First-principles data

InSe$_3$Si (R$\bar{3}$), wavelength: 470, thickness: 400, diameter: 20, bias: 0.8, gap: HSE06, bands: semilocal, shift: 0.32 by HSE06, with r²SCAN's spin-orbit correction and a shift set by hand (remark: with an input set by hand) => computed energy gap of the photodiode's absorbing layer 1.99 eV
tolovkite (IrSSb), wavelength: 405, thickness: 500, diameter: 20, bias: 1.2, gap: HSE06, bands: semilocal by HSE06, with r²SCAN's spin-orbit correction => computed energy gap of the photodiode's absorbing layer 2.08 eV
hexagonal O$_2$SY$_2$ (P$\bar{3}$m1), wavelength: 266, thickness: 1000, diameter: 30, bias: 2, gap: HSE06, bands: semilocal by HSE06, with r²SCAN's spin-orbit correction => computed energy gap of the photodiode's absorbing layer 4.08 eV
Al$_2$As$_4$GaTl (Pmn2$_1$) by HSE06, with r²SCAN's spin-orbit correction => computed energy gap of the photodiode's absorbing layer 1.17 eV
In$_2$S$_4$Zn (I$\bar{4}$) by HSE06, with r²SCAN's spin-orbit correction => computed energy gap of the photodiode's absorbing layer 2.65 eV
BaO (P6$_3$/mmc), wavelength: 248, thickness: 2000, diameter: 80, bias: 5, gap: HSE06, bands: semilocal by HSE06, with r²SCAN's spin-orbit correction => computed energy gap of the photodiode's absorbing layer 3.46 eV
Al$_{32}$O$_{47}$ (P2), wavelength: 193, thickness: 2000, diameter: 50, bias: 3, gap: HSE06, bands: semilocal by HSE06, without spin-orbit coupling => computed energy gap of the photodiode's absorbing layer 4.37 eV
Sc3InO6 (Ia-3), wavelength: 193, thickness: 1200, diameter: 40, bias: 3, gap: HSE06, bands: semilocal by HSE06, with r²SCAN's spin-orbit correction => computed energy gap of the photodiode's absorbing layer 4.66 eV
Cl$_2$NaTl (R$\bar{3}$m), wavelength: 193, thickness: 2000, diameter: 80, bias: 5, gap: HSE06, bands: semilocal by HSE06, with r²SCAN's spin-orbit correction => computed energy gap of the photodiode's absorbing layer 3.65 eV
Sr3W2O9 (C2/c) by HSE06, with r²SCAN's spin-orbit correction => computed energy gap of the photodiode's absorbing layer 4.25 eV
rhombohedral Al$_4$C$_3$, wavelength: 250, thickness: 2000, diameter: 50, bias: 3, gap: HSE06, bands: semilocal by HSE06, without spin-orbit coupling => computed energy gap of the photodiode's absorbing layer 2.16 eV
SSe$_8$ (C2), wavelength: 580, thickness: 500, diameter: 5, bias: 0, gap: G0W0, bands: semilocal by G₀W₀@r²SCAN, with r²SCAN's spin-orbit correction => computed energy gap of the photodiode's absorbing layer 1.77 eV